DFT results

| formula | symmetry | system | method | remark | step-induced dipole moment μ per edge repeat (μ > 0 lowers the work function) [D] |
|---|---|---|---|---|---|
| NiAl | Pm-3m | step along [011] on the Al-ended (100) surface, unreconstructed, one layer high, from the vicinal (6 -1 1) surface with terraces 12.2 Å wide, third lowest-energy edge termination in PBEsol at midway chemical potentials, whose least coordinated atom is Al with 4 neighbours, with 1 more Al atom per period than the crystal and its terraces would have | DFT-PBEsol | rough, as it depends on the slab's thickness; such dipoles came out smaller than the few measured ones | -0.200 |
| TiN | Fm-3m | step edge parallel to [011] between (100) terraces, single-height step on vicinal (5 -1 1) with 7.4 Å wide terraces, no reconstruction, PBEsol lowest-energy edge at midpoint chemical potentials, minimum coordination number 3 at N, 0.5 extra N atoms per repeat unit with respect to the bulk and terraces | r2SCAN+rVV10 on rescaled PBEsol geometries | such dipoles came out smaller than the few measured ones | -0.647 |